Compound	Space group	System	Functional	Remark	Result
wurtzite gallium nitride	P63mc	Si_N defect, charge-neutral paramagnetic centers with 1 unpaired electron, N_def = 1×10^20 cm^-3	HSE06 (partly with r²SCAN force constants) + T-matrix and Boltzmann transport	the same calculation in r2SCAN missed its lab check; leaves out scattering by the defect's spin or reorientation; the change in the bonds probably reaches beyond the atoms calculated; from a small supercell, whose images affect the defect strongly	average inverse relaxation time for phonon-defect scattering at 1 THz (force-constant change ΔK only) 1.1 ns⁻¹; average inverse relaxation time for phonon-defect scattering at 1.5 THz (force-constant change ΔK only) 7.8 ns⁻¹; average inverse relaxation time for phonon-defect scattering at 2 THz (force-constant change ΔK only) 38 ns⁻¹; average inverse relaxation time for phonon-defect scattering at 3 THz (force-constant change ΔK only) 140 ns⁻¹; average inverse relaxation time for phonon-defect scattering at 4 THz (force-constant change ΔK only) 160 ns⁻¹; average inverse relaxation time for phonon-defect scattering at 6 THz (force-constant change ΔK only) 84 ns⁻¹
the first transition state in the aqueous cleavage of the Sn-O bond of Sn(OH)3-OIn(OH)2(H2O) (a cluster model of an oxide of In, Ga, Zn or Sn, such as IGZO or ITO) by H2O2 (keeping its O-O bond)	-	3 further explicit waters, etchant at 1 mol/L, a path on which the metal first binds the new group; at this point: Sn-O forms and H transfer	ωB97M-V/SMD//B3LYP-D4	-	Wiberg bond index (WBI) for the Sn-O bond to the departing group 0.48; IAO charge on the central Sn atom 1.96 e; IAO charge q(O) of the leaving atom -0.87 e; Sn-O Wiberg bond order (forming bond) 0.05
NiAl (nickel monoaluminide)	Pm-3m	stretched along [100] with all other stress components relaxed to a constant 2 GPa hydrostatic tension, stress and strain in excess of their hydrostatic values	DFT (r2SCAN)	past the first instability in r2SCAN	ε_trans (⊥ load, ⊥ [010]) at ε_axial = +40% -10.5 %; ε_trans (⊥ load, ⊥ [010]) at ε_axial = +42.5% -10.7 %; ε_trans (⊥ load, ⊥ [010]) at ε_axial = +45% -10.8 %; ε_trans (⊥ load, ⊥ [010]) at ε_axial = +47.5% -10.9 %; ε_trans (⊥ load, ⊥ [010]) at ε_axial = +50% -11.0 %; ε_trans (⊥ load, ⊥ [010]) at ε_axial = +52.5% -11.1 %
dissociation of surface-bound SiI2OC(CH3)(CHC(CH3)(O)) into surface-bound acetylacetonate (acac) and SiI2 on Sc/Si-terminated ScSi(010) (axes c < a < b)	-	acac: acetylacetonate	harmonic transition-state theory on RPBE//rev-vdW-DF2	only an estimate, as no saddle converged; a reactant or product has no intact minimum; further bonds break past the saddle	lg(k_fwd/s⁻¹) at 200 °C 9.8; lg(k_fwd/s⁻¹) at 300 °C 10.3; lg(k_fwd/s⁻¹) at 400 °C 10.6